According to r2SCAN, SmFe2Co2B (No. 35) has a ΔHf of -0.19 eV/atom. According to r2SCAN+rVV10, alpha-AgSbS2 (No. 15) has a ΔHf of -0.26 eV/atom. Experimentally, AgSbS2 (phase not stated) has a formation enthalpy of -103 kJ/mol (298 K, EMF). At the r2SCAN level, Li4TeO5 (No. 2) shows a ΔHf of -1.91 eV/atom. According to r2SCAN+rVV10, LiFeP (No. 129) has a ΔHf of -0.59 eV/atom. According to r2SCAN, MgNi3O6 (No. 2) has a ΔHf of -1.39 eV/atom. At the r2SCAN+rVV10 level, Fe3Ni2 (P4/mmm) shows a ΔHf of -0.07 eV/atom. At the r2SCAN+rVV10 level, Rb2MgSnTe4 (I-42m) shows a ΔHf of -0.93 eV/atom. At the r2SCAN level, PbAs3 (No. 12) shows a ΔHf of 0.01 eV/atom. According to r2SCAN, AgIn2AsSe2 (No. 119) has a ΔHf of -0.48 eV/atom. At the r2SCAN level, UPd6Cu (P4/mmm) shows a ΔHf of -0.41 eV/atom. According to HSE06, Ag2Ta4O11 (No. 167) has a ΔHf of -2.46 eV/atom. At the HSE06 level, Cu2InBS4 (No. 82) shows a ΔHf of -0.53 eV/atom. At the HSE06 level, MgZnO2 (No. 26) shows a ΔHf of -2.13 eV/atom. According to r2SCAN, ScIrSb (F-43m) has a ΔHf of -0.97 eV/atom. According to r2SCAN+D4, BiCdO2Br (I4mm) has a ΔHf of -1.26 eV/atom. At the r2SCAN level, NbB3 (C2/c) shows a ΔHf of -0.52 eV/atom.